## AlRu3Ti2 (P4/mmm, No. 123), ruthenium-99 Mössbauer spectra
r2SCAN results
average isomer shift relative to Ru metal: -0.12 mm/s

## La3Ru3Zn8 (Immm), 99Ru Mössbauer spectrum
r2SCAN results
average isomer shift relative to Ru metal: -0.33 mm/s

## NiRu2Pt (Pmm2), 99Ru Mössbauer spectrum
r2SCAN results
average isomer shift relative to Ru metal: -0.04 mm/s

## GaRu4Y5 (P4/mmm, No. 123), ruthenium-99 Mössbauer spectra
r2SCAN results
average isomer shift relative to Ru metal: -0.18 mm/s

## InRu5Y2Si2 (P4/mbm, No. 127), ruthenium-99 Mössbauer spectra
r2SCAN results
average isomer shift relative to Ru metal: -0.45 mm/s

## CuRu5Y6 (Cmmm, No. 65), ruthenium-99 Mössbauer spectra
r2SCAN results
average isomer shift relative to Ru metal: -0.16 mm/s

## Ru6Th2C5 (P4/mbm, No. 127), ruthenium-99 Mössbauer spectra
r2SCAN results
average isomer shift relative to Ru metal: -0.23 mm/s

## BiRu2Sc6 (Immm, No. 71), ruthenium-99 Mössbauer spectra
r2SCAN results
average isomer shift relative to Ru metal: 0.23 mm/s

## Ru4Bi3YO14 (R-3m, No. 166), ruthenium-99 Mössbauer spectra
r2SCAN results
average isomer shift relative to Ru metal: -0.30 mm/s

## GaRu5Ta2B2 (P4/mbm, No. 127), ruthenium-99 Mössbauer spectra
r2SCAN results
average isomer shift relative to Ru metal: -0.23 mm/s

## AlRu3Y3 (Cmcm, No. 63), ruthenium-99 Mössbauer spectra
r2SCAN results
average isomer shift relative to Ru metal: 0.16 mm/s

## Y5Ru4Ag (P4/mmm), 99Ru Mössbauer spectrum
r2SCAN results
average isomer shift relative to Ru metal: -0.16 mm/s

## RuAgK2Br6 (R-3m, No. 166), ruthenium-99 Mössbauer spectra
r2SCAN+rVV10 results
average isomer shift relative to Ru metal: -0.75 mm/s

## Ru3BaO9 (P2_1/m, No. 11), ruthenium-99 Mössbauer spectra
r2SCAN results
average isomer shift relative to Ru metal: 0.10 mm/s

## Al4Ru5Si (P4/mmm, No. 123), ruthenium-99 Mössbauer spectra
r2SCAN results
average isomer shift relative to Ru metal: -0.39 mm/s

## Ru3Lu2Si5 (P4/mnc, No. 128), ruthenium-99 Mössbauer spectra
r2SCAN results
average isomer shift relative to Ru metal: -0.30 mm/s